Formula, Case, Functional, Remark, "ΔE_ZPE, adsorbed reactant to TS [eV]", ΔZPE for co-adsorption of both molecules prior to reaction [eV]
single-silanol-terminated (101) surface of α-cristobalite SiO2 with a hydroxyl density of 4.9 nm⁻², "etch step (*O)3Si(NH2) + HF(g) + H2O(g) → (*O)3SiF + H2O(g) + NH3(g) (HF replacing NH2, with H2O as the proton's relay), 1.63 nm² surface cell", r2SCAN+rVV10, a proton is already shared or passed in the adsorbed state; other bonds change too, 0.04, 0.17